a free-standing (100) film of 6 cation layers cut from non-polar orthorhombic (Pbcn) Hf0.5Zr0.5O2, indexed on a 4.9 × 5.7 × 5.2 Å cell, Hf and Zr in alternate planes, at -3% biaxial strain, bare | r²SCAN+rVV10 (remark: not checked against measurements; it may have no barrier to the lower form; only metastable) | vertical distance from cation layer 1 to cation layer 2, counted from the face where the vacuum level is higher: 2.709 angstrom | vertical distance from cation layer 2 to cation layer 3, counted from the face where the vacuum level is higher: 2.523 angstrom | vertical distance from cation layer 3 to cation layer 4, counted from the face where the vacuum level is higher: 2.528 angstrom | vertical distance from cation layer 4 to cation layer 5, counted from the face where the vacuum level is higher: 2.634 angstrom | vertical distance from cation layer 5 to cation layer 6, counted from the face where the vacuum level is higher: 2.224 angstrom